the product complex of the gas-phase protolysis Ir(MeCp)(chd) + HI → Ir(chd)I + MeCpH (singlet; MeCpH: 1-methylcyclopentadiene, chd: 1,3-cyclohexadiene) was studied in ωB97X-D3(BJ), where its H-C distance (bond that the reaction forms) equals 1.10 Å and its H-C Mayer bond order (bond that the reaction forms) equals 0.95. Within ωB97X-D3(BJ), the product complex of the gas-phase protolysis RuCp2 + HCl → RuCpCl + CpH (singlet) is found to have a H-C distance (bond that the reaction forms) of 1.09 Å and a H-C Mayer bond order (bond that the reaction forms) of 0.94. Within ωB97X-D3(BJ), the transition state of the gas-phase reaction Hf(MeCp)2(CH3)2 + cyclo[NHSiH2NHSiH2] → Hf(cyclo[NSiH2NHSiH2])(MeCp)(CH3)2 + MeCpH (singlet path; second reactant: a molecular model of a silazane ring of two Si; surface modeled: silicon nitride; MeCpH: 1-methylcyclopentadiene) is found to have a H-C distance (forming bond) of 1.34 Å and a H-C Mayer bond order (forming bond) of 0.56. Within ωB97X-D3(BJ), the gas-phase adduct of Ga(C2H5)3 with N2H4 preceding protonolysis to Ga(NH2NH)(C2H5)2 and C2H6 (spin singlet) is found to have a H-C distance (bond that the reaction forms) of 2.62 Å and a H-C Mayer bond order (bond that the reaction forms) of 0.00. a reaction intermediate (MoO2F2 + HCHO → Mo(HCOO)(OH)F2, addition, gas phase) (singlet, whose only reacting bonds are the old H-C and the new C-O) was studied in ωB97X-D3(BJ), where its H-C distance (bond that the reaction breaks) equals 1.10 Å, its H-C Mayer bond order (bond that the reaction breaks) equals 0.93, its H-O distance (bond that the reaction forms) equals 3.65 Å, its H-O Mayer bond order (bond that the reaction forms) equals 0.00, its C-O distance (bond that the reaction forms) equals 1.41 Å and its C-O Mayer bond order (bond that the reaction forms) equals 0.87. the Al(CH3)2Cl + HCl → Al(CH3)Cl2 + CH4 TS (protolysis, gas phase) (via the spin-singlet route) was studied in ωB97X-D3(BJ), where its H-C distance (forming bond) equals 1.65 Å and its H-C Mayer bond order (forming bond) equals 0.20. Within ωB97X-D3(BJ), the product complex of the gas-phase protolysis Rh(CH2CHCH2)(CO)2 + CH3OH → Rh(CH3O)(CO)2 + CH3CHCH2 (singlet) is found to have a H-C distance (bond that the reaction forms) of 1.10 Å and a H-C Mayer bond order (bond that the reaction forms) of 0.96. the transition state of the gas-phase reaction Ru(EtCp)(dmpd) + C6H5OH → Ru(OC6H5)(EtCp) + Hdmpd (singlet path; second reactant: a molecular model of a phenolic hydroxyl; surface modeled: an oxidised carbon mask, or a resist; Hdmpd: 2,4-dimethyl-1,3-pentadiene, dmpd: 2,4-dimethylpentadienyl) was studied in ωB97X-D3(BJ), where its H-C distance (forming bond) equals 1.41 Å and its H-C Mayer bond order (forming bond) equals 0.53. the transition state of the gas-phase silylation Ru(EtCp)2 + SiH4 → Ru(EtCp)(SiH3) + EtCpH (singlet path, step 2 of 2; EtCpH: 1-ethylcyclopentadiene) was studied in ωB97X-D3(BJ), where its H-C distance (bond that the reaction forms) equals 1.60 Å and its H-C Mayer bond order (bond that the reaction forms) equals 0.37. the transition state of the gas-phase reaction Ru(C2H5)Cp(CO)2 + SiH3OH → Ru(OSiH3)Cp(CO)2 + C2H6 (singlet path; second reactant: a molecular model of a lone silanol, in its smallest model; surface modeled: silica) was studied in ωB97X-D3(BJ), where its H-C distance (forming bond) equals 1.48 Å and its H-C Mayer bond order (forming bond) equals 0.38. the transition state of the gas-phase protolysis CoCp(CO)2 + HCOOH → Co(HCOO)(CO)2 + CpH (along the triplet reaction path) was studied in ωB97X-D3(BJ), where its H-C distance (forming bond) equals 1.38 Å and its H-C Mayer bond order (forming bond) equals 0.49. Within ωB97X-D3(BJ), the product complex of the gas-phase silylation Ru(EtCp)(dmpd) + SiH4 → Ru(EtCp)(SiH3) + Hdmpd (singlet; Hdmpd: 2,4-dimethyl-1,3-pentadiene, dmpd: 2,4-dimethylpentadienyl) is found to have a H-C distance (bond that the reaction forms) of 1.10 Å and a H-C Mayer bond order (bond that the reaction forms) of 0.96. the gas-phase addition reaction of RuO4 with CH3OH giving RuO2(OHCH2O)(OH) was studied in ωB97X-D3(BJ), where its H-C distance (broken bond, in the product) equals 3.59 Å, its H-C Mayer bond order (broken bond, in the product) equals 0.00, its H-O distance (new bond in the product) equals 0.97 Å, its H-O Mayer bond order (new bond in the product) equals 0.94, its C-O distance (new bond in the product) equals 1.42 Å and its C-O Mayer bond order (new bond in the product) equals 0.90. the transition state of the gas-phase silylation Ru(C2H5)Cp(CO)2 + SiH4 → Ru(SiH3)Cp(CO)2 + C2H6 (singlet path) was studied in ωB97X-D3(BJ), where its H-C distance (forming bond) equals 1.87 Å and its H-C Mayer bond order (forming bond) equals 0.14. Within ωB97X-D3(BJ), the product complex of the gas-phase protolysis Ir(C2H4)2Cp + N2H4 → Ir(NH2NH)(C2H4)2 + CpH (spin singlet) is found to have a H-C distance (bond that the reaction forms) of 1.10 Å and a H-C Mayer bond order (bond that the reaction forms) of 0.92. Within ωB97X-D3(BJ), the transition state of the gas-phase protolysis CoCp(CO)2 + HI → CoI(CO)2 + CpH (along the triplet reaction path) is found to have a H-C distance (forming bond) of 1.77 Å and a H-C Mayer bond order (forming bond) of 0.18.